Formula & Symmetry & Method & Density of electronic states at ε$_{F}$ [per eV per atom] \\
\hline
La$_{4}$SbP$_{3}$ & #47 & r2SCAN+rVV10 & 0.040 \\
ScYO$_{2}$ & #166 & DFT (r2SCAN) & 0.16 \\
Sr8RhCu2 & C2/m & r2SCAN+rVV10 & 0.57 \\
Zr$_{4}$N & #64 & DFT (r2SCAN) & 0.55 \\
Cu$_{2}$AgSbS$_{4}$ & #121 & DFT (r2SCAN) & 0.003 \\
GaIn$_{2}$Mg$_{6}$ & #189 & DFT (r2SCAN) & 0.30 \\
GaV$_{2}$Ti & #63 & DFT (r2SCAN) & 0.98 \\
SnHf$_{3}$N$_{2}$ & #194 & DFT (r2SCAN) & 0.24 \\
Ga$_{2}$NiHf$_{6}$ & #189 & DFT (r2SCAN) & 0.86 \\
Al$_{2}$GaNb & #119 & DFT (r2SCAN) & 0.14 \\
SnAg$_{2}$BaSb$_{2}$ & #164 & r2SCAN+rVV10 & 0.059 \\
AuNi$_{2}$CoSc$_{4}$ & #166 & DFT (r2SCAN) & 0.52 \\